Simulation summary

Within LDA, VFeBi (F-43m) is found to have an electron effective mass m* of 0.53 m0.